DFT results

At the r2SCAN+rVV10 on rescaled rev-vdW-DF2 geometries level, interstitial H in the Pd(100) subsurface (H coverage of 1.6 atoms/nm², most favorable site 2.15 to 4.3 Å beneath the surface) shows an energy change per hydrogen atom absorbed from H2 gas (negative if energy is released) of -0.09 eV. At the RPBE on rescaled rev-vdW-DF2 geometries level, O absorbed interstitially just beneath the CoSi2(110) surface with Co/Si termination (O in its lowest-energy position at depths up to 2.15 Å, 1.2 atoms nm⁻²) (remark: the same calculation in rev-vdW-DF2 missed its lab check on pure metals) shows an E_abs (O reference: H2O(g) − H2(g), exothermic if < 0) of 1.83 eV and an energy relative to adsorbed O of 2.79 eV. At the RPBE on rescaled rev-vdW-DF2 geometries level, subsurface C_i at the Al-terminated γ-TiAl(110) surface (indices of the four-atom cell, 1.5 C atoms/nm², most stable site up to 2.15 Å deep) (remark: the same calculation in rev-vdW-DF2 missed its lab check on pure metals) shows an absorption energy E_abs (C from gaseous CH4 minus 2 H2, negative values exothermic) of 0.75 eV and an energy relative to adsorbed C of -0.82 eV. According to BEEF-vdW on rescaled rev-vdW-DF2 geometries, interstitial F in the Mo(100) subsurface (F in its lowest-energy position at depths up to 2.15 Å, 1.3 atoms nm⁻²) (remark: the same calculation in rev-vdW-DF2 missed its lab check on pure metals) has an E_abs of F (gas ref. HF − 0.5 H2, exothermic negative) of 3.78 eV and an energy relative to adsorbed F of 5.44 eV. At the BEEF-vdW on rescaled rev-vdW-DF2 geometries level, interstitial O in the Rh(100) subsurface (O in its lowest-energy position at depths up to 2.15 Å, 1.7 atoms nm⁻²) (remark: the same calculation in rev-vdW-DF2 missed its lab check on pure metals) shows an E_abs (O reference: H2O(g) − H2(g), exothermic if < 0) of 2.65 eV and an energy relative to adsorbed O of 2.20 eV. According to RPBE on rescaled rev-vdW-DF2 geometries, interstitial H in the Nb(110) subsurface (H coverage of 1.6 atoms/nm², most favorable site 2.15 to 4.3 Å beneath the surface) has an energy change per hydrogen atom absorbed from H2 gas (negative if energy is released) of -0.29 eV. At the BEEF-vdW on rescaled rev-vdW-DF2 geometries level, F absorbed interstitially just beneath the TiSi(210) surface with Si/Ti termination (axes b < c < a, 1.0 F atoms/nm², most stable site up to 2.15 Å deep) (remark: the same calculation in rev-vdW-DF2 missed its lab check on pure metals; a host atom moved far off its site) shows an E_abs of F (gas ref. HF − 0.5 H2, exothermic negative) of 1.49 eV and an energy relative to adsorbed F of 2.96 eV. According to RPBE on rescaled rev-vdW-DF2 geometries, interstitial N in the Ru(10-11) subsurface (N coverage of 1.5 atoms/nm², most favorable site 2.15 to 4.3 Å beneath the surface) (remark: the same calculation in rev-vdW-DF2 missed its lab check on pure metals) has an E_abs(N) vs. NH3(g) − 3/2 H2(g) (exothermic if < 0) of 2.87 eV and an energy relative to adsorbed N of 2.75 eV. According to r2SCAN+rVV10 on rescaled rev-vdW-DF2 geometries, Cl absorbed interstitially just beneath the CoSi(100) surface with Co/Si termination (Cl coverage of 1.3 atoms/nm², most favorable site 2.15 to 4.3 Å beneath the surface) (remark: the same calculation in rev-vdW-DF2 missed its lab check on pure metals; the slab may have a lower magnetic state; the clean slab may be magnetic; metastable, as a structure with a displaced host atom lies over 1 eV lower) has an E_abs of Cl (gas ref. HCl − 0.5 H2, exothermic negative) of 9.22 eV. At the r2SCAN+rVV10 on rescaled rev-vdW-DF2 geometries level, B absorbed interstitially just beneath the RhAl(110) surface with Al/Rh termination (B coverage of 1.3 atoms/nm², most favorable site 2.15 to 4.3 Å beneath the surface) (remark: the same calculation in rev-vdW-DF2 missed its lab check on pure metals) shows an E_abs(B) vs. BH3(g) − 3/2 H2(g) (exothermic if < 0) of 2.54 eV and an energy relative to adsorbed B of 2.95 eV. At the RPBE on rescaled rev-vdW-DF2 geometries level, interstitial B in the Cu(100) subsurface (B in its lowest-energy position at depths up to 2.15 Å, 1.7 atoms nm⁻²) (remark: the same calculation in rev-vdW-DF2 missed its lab check on pure metals; a host atom moved far off its site; metastable, as a structure with a displaced host atom lies lower) shows an E_abs(B) vs. BH3(g) − 3/2 H2(g) (exothermic if < 0) of 0.49 eV and an energy relative to adsorbed B of 0.36 eV. At the RPBE on rescaled rev-vdW-DF2 geometries level, subsurface interstitial B under the Si-terminated hexagonal MoSi2(10-11) surface (1.4 B atoms/nm², most stable site up to 2.15 Å deep) (remark: the same calculation in rev-vdW-DF2 missed its lab check on pure metals) shows an E_abs(B) vs. BH3(g) − 3/2 H2(g) (exothermic if < 0) of -0.19 eV and an energy relative to adsorbed B of 0.47 eV. According to BEEF-vdW on rescaled rev-vdW-DF2 geometries, N absorbed interstitially just beneath the Ti5Si3(0001) surface with Si/Ti termination (N in its lowest-energy position at depths up to 2.15 Å, 2.1 atoms nm⁻²) (remark: the same calculation in rev-vdW-DF2 missed its lab check on pure metals) has an E_abs(N) vs. NH3(g) − 3/2 H2(g) (exothermic if < 0) of -3.07 eV and an energy relative to adsorbed N of -1.56 eV. At the BEEF-vdW on rescaled rev-vdW-DF2 geometries level, B absorbed interstitially below the ferromagnetic Ni(111) surface (B coverage of 2.1 atoms/nm², most favorable site 2.15 to 4.3 Å beneath the surface) (remark: the same calculation in rev-vdW-DF2 missed its lab check on pure metals) shows an E_abs(B) vs. BH3(g) − 3/2 H2(g) (exothermic if < 0) of -0.61 eV and an energy relative to adsorbed B of -0.36 eV. According to rev-vdW-DF2, Cl absorbed interstitially beneath the Ni-terminated (100) surface of δ-phase Ni2Si (b < a < c setting, Cl coverage 1.9 nm⁻², lowest-energy site 2.15–4.3 Å deep) (remark: this method missed its lab check on pure metals; the clean slab may be magnetic; a whole plane shifted sideways, so it may depend on the slab's size; metastable, as a structure with a displaced host atom lies over 1 eV lower) has an E_abs of Cl (gas ref. HCl − 0.5 H2, exothermic negative) of 6.10 eV. According to BEEF-vdW on rescaled rev-vdW-DF2 geometries, subsurface H_i at the N-terminated ε-TaN(10-11) surface (H coverage of 1.2 atoms/nm², most favorable site 2.15 to 4.3 Å beneath the surface) (remark: the same calculation in rev-vdW-DF2 missed its lab check on pure metals) has an energy change per hydrogen atom absorbed from H2 gas (negative if energy is released) of 0.72 eV and an energy relative to adsorbed H of 1.55 eV. At the rev-vdW-DF2 level, subsurface interstitial N under the W(100) surface (1.2 N atoms/nm², most stable site 2.15 to 4.3 Å deep) (remark: this method missed its lab check on pure metals) shows an E_abs(N) vs. NH3(g) − 3/2 H2(g) (exothermic if < 0) of 1.69 eV and an energy relative to adsorbed N of 3.06 eV.